Simulation summary

## Zr5Ru (space group No. 65)
PET-OMat-S (machine-learned potential) results
polycrystalline shear modulus in the Voigt-Reuss-Hill approximation: 40.41 GPa
VRH-averaged elastic modulus E: 106.5 GPa
Poisson's ratio from the Hill-averaged bulk and shear moduli: 0.318
speed of sound (longitudinal, polycrystalline): 4.572 km s⁻¹
vt (polycrystal): 2.361 km s⁻¹
Debye characteristic temperature from elastic data: 284.0 K

## V2Os3 (space group No. 139)
PET-OMat-S (machine-learned potential) results
polycrystalline shear modulus in the Voigt-Reuss-Hill approximation: 110.7 GPa
VRH-averaged elastic modulus E: 293.2 GPa
elastic constant C11: 414.8 GPa
elastic constant C12: 206.6 GPa
elastic constant C13: 219.1 GPa
elastic constant C33: 386.2 GPa

## B2NP (space group No. 31)
PET-OMAD-S (machine-learned potential) results
polycrystalline shear modulus in the Voigt-Reuss-Hill approximation: 180.4 GPa
VRH-averaged elastic modulus E: 425.3 GPa
Poisson's ratio from the Hill-averaged bulk and shear moduli: 0.178
empirical-model Hv: 27.25 GPa
speed of sound (longitudinal, polycrystalline): 11.92 km s⁻¹
vt (polycrystal): 7.455 km s⁻¹

## Pt3Hg2 (space group P-3m1)
SevenNet-l3i5 (machine-learned potential) results
polycrystalline shear modulus in the Voigt-Reuss-Hill approximation: 23.86 GPa
VRH-averaged elastic modulus E: 67.94 GPa
elastic constant C11: 177.8 GPa
elastic constant C12: 124.7 GPa
elastic constant C13: 130.3 GPa
elastic constant C33: 225.8 GPa

## BaTiNb2O8 (space group No. 164)
DFT (PBEsol) results
polycrystalline shear modulus in the Voigt-Reuss-Hill approximation: 26.87 GPa
VRH-averaged elastic modulus E: 71.53 GPa
elastic constant C11: 131.4 GPa
elastic constant C12: 77.44 GPa
elastic constant C13: 35.41 GPa

## SrCaSn2Te2S2 (space group No. 10)
PET-OMat-S (machine-learned potential) results
polycrystalline shear modulus in the Voigt-Reuss-Hill approximation: 24.26 GPa
VRH-averaged elastic modulus E: 61.09 GPa
maximum phonon frequency at Γ (simulation cell): 211.6 cm-1
Poisson's ratio from the Hill-averaged bulk and shear moduli: 0.259
speed of sound (longitudinal, polycrystalline): 4.015 km s⁻¹
vt (polycrystal): 2.289 km s⁻¹

## ordered Sc0.5In0.5N (space group No. 156)
PET-OMat-S (machine-learned potential) results
polycrystalline shear modulus in the Voigt-Reuss-Hill approximation: 50.86 GPa
VRH-averaged elastic modulus E: 134.8 GPa
elastic constant C11: 212.9 GPa
elastic constant C12: 105.0 GPa
elastic constant C13: 91.21 GPa
elastic constant C33: 166.9 GPa

## Tl2Li3I5 (space group No. 12)
MACE-MPA-0 (machine-learned potential) results
polycrystalline shear modulus in the Voigt-Reuss-Hill approximation: 5.71 GPa
VRH-averaged elastic modulus E: 14.75 GPa
maximum phonon frequency at Γ (simulation cell): 293.1 cm-1
Poisson's ratio from the Hill-averaged bulk and shear moduli: 0.293
speed of sound (longitudinal, polycrystalline): 1.986 km s⁻¹
vt (polycrystal): 1.075 km s⁻¹

## InSiP (space group No. 160)
DFT (PBEsol) results
polycrystalline shear modulus in the Voigt-Reuss-Hill approximation: 39.38 GPa
VRH-averaged elastic modulus E: 99.96 GPa
elastic constant C11: 126.2 GPa
elastic constant C12: 46.79 GPa
elastic constant C13: 36.68 GPa

## Cd2Mg2S3Te (space group No. 160)
PET-OMAD-S+D3(BJ) (machine-learned potential) results
polycrystalline shear modulus in the Voigt-Reuss-Hill approximation: 14.96 GPa
VRH-averaged elastic modulus E: 41.09 GPa
elastic constant C11: 76.97 GPa
elastic constant C12: 44.92 GPa
elastic constant C13: 38.86 GPa
elastic constant C33: 88.02 GPa

## CsTcF6 (space group No. 225)
SevenNet-0 (machine-learned potential) results
polycrystalline shear modulus in the Voigt-Reuss-Hill approximation: 2.82 GPa
VRH-averaged elastic modulus E: 7.76 GPa
elastic constant C11: 23.80 GPa
elastic constant C12: 3.99 GPa
elastic constant C44: 0.76 GPa
Poisson's ratio from the Hill-averaged bulk and shear moduli: 0.378

## LaRuIrB2 (space group I-4m2)
PET-OMat-S (machine-learned potential) results
polycrystalline shear modulus in the Voigt-Reuss-Hill approximation: 72.26 GPa
VRH-averaged elastic modulus E: 181.9 GPa
elastic constant C11: 296.1 GPa
elastic constant C12: 104.0 GPa
elastic constant C13: 45.23 GPa
elastic constant C33: 193.2 GPa